CaY2Al9 (R-3m), neutral Y-on-Al antisite (site 2 of 3), 48-atom cell; revTPSS; electronic density of states near the Fermi level (within about 0.4 eV) 0.462 states/eV per atom
Co1 Ge2 Sr1 (R-3m), neutral Ge vacancy defect, 32-atom cell, from the pure elements; r2SCAN; energy of formation 1.50 eV
Al3 Ga1 La2 Zn4 (P-4m2), neutral Al vacancy defect (5-fold site), 30-atom cell, from the pure elements; HSE06 (remark: doubtful: it includes the strain energy of another functional's geometry); energy of formation 1.56 eV
Fe1 Ni5 Pt1 (Imm2); EAM (force field); polycrystalline shear wave velocity 2.420 km/s; Debye temperature derived from elastic moduli 360.0 K
MgY2F8 (C2/m); SCAN; calculated electronic band gap 8.06 eV
(11-20)-oriented WC-type ZrSe surface (P-6m2), 21.2 Å film; MS-PBEl; E_vac − E_CBM 3.13 eV
HfTiN (P3m1); r2SCAN+SOC; calculated electronic band gap 0.00 eV
K2 S4 Sr1 Zn2 (C2/m), S-site Se (3-fold site), 1 in 24; HSE06; calculated largest spacing between adjacent energy levels near the Fermi level 3.177 eV; calculated electronic gap between occupied and empty levels 3.177 eV
Al4 As3 In1 P2 (Cm), neutral As vacancy defect (site 3 of 3), 30-atom cell; r2SCAN (remark: doubtful: the run may have ended in a false, metastable or unconverged electronic or spin state); total spin magnetic moment of the cell 0.333 μ_B; maximum local spin moment 0.040 μ_B
In1 Sn3 Te4 (P4/mmm), neutral Te vacancy defect (next to 6 Sn), 32-atom cell, from the pure elements; PBEsol; energy of formation 1.86 eV
NiO2 (P63mc), sheet, 1 layer; optPBE-vdW; directionally averaged hole effective mass (harmonic mean) 3.900 m₀
Mo2 O9 Zn3 (P2_1/m), Zn-site Ga (site 3 of 3), 1 in 6; rVV10; total spin magnetic moment of the cell 0.999 μ_B; maximum local spin moment 0.391 μ_B
(100)-oriented Au4 Ba1 La1 surface (I-4m2), 8.4 Å film; SevenNet-l3i5 (machine-learned potential); surface energy 0.42 J m-2
Al7 F2 Ga7 O12 (R-3), far pair; HSE06; electronic density of states near the Fermi level (within about 0.4 eV) 0.084 states/eV per atom
Mo1 Ni1 P2 Sr1 (I-4m2); MS-B86bl; electronic density of states near the Fermi level (within about 0.4 eV) 0.485 states/eV per atom
(11-20)-oriented Br6 Cd1 Cs1 Y1 surface (P312), 7.2 Å film; optB88-vdW; E_vac − E_CBM 3.61 eV
Se2 Si2 Ti1 Zr1 (P4mm), neutral native Se interstitial, 48-atom cell, from the pure elements; HSE06 (remark: doubtful: it includes the strain energy of another functional's geometry); energy of formation 5.34 eV
Hf1 La3 Sb5 (P6_3/mcm), neutral Sb vacancy defect (7-fold site), 36-atom cell; r2SCAN; mean outward displacement of first-shell atoms from the defect site 0.107 angstrom; largest atomic shift in the host crystal 0.170 angstrom
N2 Ti1 Zn1 (I-42d), neutral interstitial F, 40-atom cell, from the pure elements; HSE06 (remark: doubtful: it includes the strain energy of another functional's geometry); energy of formation 0.83 eV
(11-20)-oriented Al2 C2 Cr1 Nb3 surface (P3m1), 6.1 Å film; PBEsol; average nearest-neighbor distance 2.188 angstrom; film thickness measured between the outermost atomic centers 4.593 angstrom; minimum atomic pair distance r_min 1.888 angstrom
A15 Cr3Rh (Pm-3n), Fe substituting for Rh, 1 in 8; optB88-vdW; electronic density of states near the Fermi level (within about 0.4 eV) 1.555 states/eV per atom; spin polarisation of the electronic states near the Fermi level 4.23 %; total spin magnetic moment of the cell 6.947 μ_B; maximum local spin moment 2.469 μ_B
C3 Hf5 N4 Zr2 (Cm), Zr-site Bi (next to 3 C and 3 N), 1 in 6; optPBE-vdW; electronic density of states near the Fermi level (within about 0.4 eV) 0.233 states/eV per atom
Li1 Na7 O8 (C2/m); SevenNet-l3i5 (machine-learned potential); E_f -1.06 eV per atom
cubic SrTiO3 (Pm-3m), Au substituting for Ti, 12.5% Au; TASK (remark: doubtful); total spin magnetic moment of the cell 0.407 μ_B; maximum local spin moment 0.197 μ_B
Ca1 Nb1 O3 (R3c); r2SCAN; electronic density of states near the Fermi level (within about 0.2 eV) 0.332 states/eV per atom
Al9 Co2 Sr1 (P6/mmm), Co-site Ni, 1 in 4; BEEF-vdW; electronic density of states near the Fermi level (within about 0.4 eV) 0.241 states/eV per atom
Hf1 Pt4 S2 Se8 (Cm), two-dimensional crystal, 2 layers; HSE06+D3(BJ); calculated smallest direct gap 1.221 eV
(110)-oriented Ag2 Ge1 In2 O6 surface (C2/m), 9.4 Å film; PBEsol; E_vac − E_VBM 4.90 eV
RbScS2 (R-3m), (11-20) surface, 11.4 Å film; r2SCAN; calculated smallest direct gap 2.230 eV
Ta1 Ti5 (P-62m); r2SCAN; electronic density of states near the Fermi level (within about 0.4 eV) 1.319 states/eV per atom
Ag2Cr2SiS6 (C2/m), (010) surface, 15.4 Å film; MS1 (remark: not the ground state); magnetization M 0.55 Bohr magnetons per atom
Al2 Ga9 In13 Se24 (P3), far pair; HSE12; calculated largest spacing between adjacent energy levels near the Fermi level 1.611 eV; calculated electronic gap between occupied and empty levels 1.611 eV